DFT results

compound  space group  theory  result
intermetallic CaNi4In2  I4/mcm  r2SCAN  reflectance (450 nm) 43 %; reflectance (550 nm) 52 %; reflectance (633 nm) 53 %; reflectance (650 nm) 54 %
Sr2CaAsCl3  P4/mmm  r²SCAN+rVV10  mean electron mass 0.53 m_e
C2H4N6O2  C2/c  r²SCAN+rVV10  electrons per atom (filled shells, C 2p) 2.2; band centre from the valence band top (filled shells, C 2p) -6.11 eV; electrons per atom (filled shells, H 1s) 0.5; band centre from the valence band top (filled shells, H 1s) -7.81 eV; electrons per atom (filled shells, O 2p) 4.4; band centre from the valence band top (filled shells, O 2p) -3.78 eV
intermetallic Ti3NbFe4  P4/mmm  r2SCAN  bulk modulus 111 GPa
Na2FeGeS4  I-4  r2SCAN  effective density of valence states at 300 K 1.9e+20 per cm³; distance to the next valence band of its spin 1.98 eV; distance to the valence top of the other spin 0.73 eV
Ba2LaCr2TaO8  P4/mmm  r²SCAN+U  distance to the next valence band of its spin 0.23 eV
Ca4Mn2O7 (calcium manganese oxide)  Cmce  r²SCAN+U  field gradient Vzz (Ca) -3.96 ×10²¹ V/m²; field gradient's asymmetry (Ca) 0.50; quadrupole coupling size (Ca) 3.91 MHz; highest NQR line (Ca) 0.816 MHz; field gradient Vzz (Mn) -2.64 ×10²¹ V/m²; field gradient's asymmetry (Mn) 0.83
BiGa2RuO8  Cmmm  r2SCAN  largest spin moment within a sphere 0.56 μB
K4Ac3PuTe8 (potassium actinium plutonium telluride)  R-3m  r²SCAN+rVV10  other spins edge below the valence band top 0.39 eV; other spins edge above the conduction band bottom 0.90 eV
Y6Rh2Ge  Immm  r2SCAN  energy of formation -0.6 eV/atom
Rb2Rh(CO3)2  C2/m  r2SCAN  net moment 0.0 μB/atom
Nb2Ru5GaSi2 (niobium ruthenium gallium silicide)  P4/mbm  r2SCAN  colour CIELAB (L*) 76; colour CIELAB (a*) 2; colour CIELAB (b*) -1; colour CIELAB (C*) 2